DFT results

Task: estimate the rVV10 result for Sb4TeSe3Cl4 [P3m1] (-1.6% biaxial strain in the (0001) plane).
Answer: mh* (harmonic average over directions) 0.730 m₀, E_strain 2.918 meV/atom and half-trace of the in-plane stress tensor (compression negative) -1.018 GPa